Computed values

substitutional Cl on Si sites at the (110) twin boundary of MnP-type NiSi, one solute per 0.68 nm² of boundary area; RPBE (remark: not checked against measurements); ΔE$_{seg}$ for the lowest-energy segregation site, bulk NiSi substitutional reference (negative = attractive) -0.42 eV